DFT results

[PET-OMat-S (machine-learned potential)] Nb4Fe4Ru4Al3Ga (P-43m): mean atomic volume = 14.0 Å³/atom